DFT-r2SCAN predicts that substitutional As on the O site (As_O) (site 1 of 3) in Ta2O5 (ditantalum pentoxide) in Pmmn, no. 59 (10% As substitution) (remark: doubtful: the moment doesn't fit the electron count, so bands are partly filled on this k-mesh) has a theoretical gap between filled and empty levels of 0.000 eV. DFT-PBEsol predicts that a neutral Y-on-In antisite (Y_In) in In4Y3Sr in P4/mmm, no. 123 (supercell size: 32 atoms) has a density of states within about 0.4 eV of the Fermi level of 0.775 states/eV per atom. DFT-r2SCAN predicts that a neutral Hf-site vacancy (V_Hf) in Zn2TiHf in Fm-3m, no. 225 (32-atom simulation cell, with respect to the elemental phases) has a defect formation energy of 1.85 eV. DFT-r2SCAN gives substitutional Br on the S site (Br_S) in Cd3STe2 in Imm2, no. 44 (1/5 substitution) a lattice constant a of 4.555 Å, a lattice constant b of 13.56 Å, a lattice constant c of 6.334 Å, a mean distance from the doped site to its 4 nearest neighbours of 2.936 Å and a change in volume per atom of 3.107 %. AM05 predicts that Hf3Co2Ni2Si5 in Pmm2 has a density of states within about 0.4 eV of the Fermi level of 0.584 states/eV per atom. DFT (LDA) gives Zr2YN3(001) in I4/mmm, no. 139 (20.9 Å thin film) (remark: doubtful: it includes the strain energy of another functional's geometry) a surface energy of 1.91 J/m². DFT-HSE06 predicts that substitutional P on the Sb site (P_Sb) in Au3Lu3Sb4 in I-43d, no. 220 (1/16 substitution) has a substitution energy of 0.37 eV. PET-OMat-S (machine-learned potential) predicts that Cu4Ag5 in P31m, no. 157 has an energy of formation of 0.10 eV per atom. DFT-PBEsol gives Zn substituting for Pd (next to 2 Cu, 2 In and 8 Pd) in Pd6CuIn in P4/mmm (1 in 24) a substitution energy of -0.87 eV. DFT-r2SCAN gives substitutional Ta on the Sc site (Ta_Sc) (site 1 of 3) in BiInSc4O in P2_1/m, no. 11 (1/16 substitution) a density of states within about 0.4 eV of the Fermi level of 0.730 states/eV per atom. DFT-PBEsol gives Au3Pd4Ti4 in I4/mmm, no. 139 a volume of 15.6 Å³ per atom. mBEEF gives PdCsBr3(010) in C2/m, no. 12 (10.7 Å thin film) an ionization potential of 6.69 eV. TM gives a neutral P-site vacancy (V_P) in PdMnP in P4/nmm, no. 129 (24-atom simulation cell, with respect to the elemental phases) (remark: doubtful: it includes the strain energy of another functional's geometry) a defect formation energy of 3.15 eV. DFT-HSE06 predicts that Zn5Cu4Rh(101) in P4/mmm, no. 123 (5.8 Å thin film) (remark: doubtful: it includes the strain energy of another functional's geometry) has a surface energy of 1.50 J/m². r²SCAN+D4 gives substitutional Se on the Br site (Se_Br) in CaHSBr in P6_3mc, no. 186 (1/18 substitution) a net spin moment of the cell of 1 μB and a largest spin moment on one atom of 0.687 μB. HISS predicts that L21 AlRu2Nb has a density of states within about 0.4 eV of the Fermi level of 0.010 states/eV per atom. MACE-MPA-0+D3(BJ) (machine-learned potential) gives a 2D slab of NpSeO5 in P2_1/m, no. 11 (1-layer slab) a cleavage energy of 0.49 J/m². DFT-r2SCAN gives PdRhLa4(101) in P4/mcc, no. 124 (9.5 Å thin film) a mean distance to the nearest neighbour of 2.795 Å, a distance between the film's outermost nuclei of 8.433 Å and a shortest distance between two atoms of 2.497 Å. HSE12 gives Y2SeSTe in Imm2 a bulk modulus of 46 GPa. DFT-PBEsol predicts that Y6AsSb5 in C2/m has a density of states within about 0.4 eV of the Fermi level of 0.170 states/eV per atom, a shear modulus (Hill average) of 39.20 GPa, a Young's modulus (Hill average) of 98.55 GPa, a Poisson's ratio (Hill average) of 0.257, a longitudinal speed of sound in a polycrystal of 4.445 km/s and a transverse speed of sound in a polycrystal of 2.543 km/s. DFT-HSE06 gives a neutral Ta-site vacancy (V_Ta) in Ru6WTa in P4/mmm, no. 123 (supercell size: 32 atoms) a density of states within about 0.4 eV of the Fermi level of 0.886 states/eV per atom. DFT-PBEsol gives a neutral Mg vacancy (site 2 of 2) in Mg2Cd3ZnSe6 in Cm (36-atom cell) (remark: doubtful: the moment doesn't fit the electron count, so bands are partly filled on this k-mesh) a net spin moment of the cell of 0.995 μB and a largest spin moment on one atom of 0.124 μB. DFT-r2SCAN gives Ruddlesden-Popper dibarium stannate(100) in I4/mmm, no. 139 (10.4 Å thin film) an electron affinity of 1.81 eV. DFT-PBEsol gives the (10-10) surface of IrPd2Te6 in P-31m (6.2 Å film) a work function of 4.91 eV.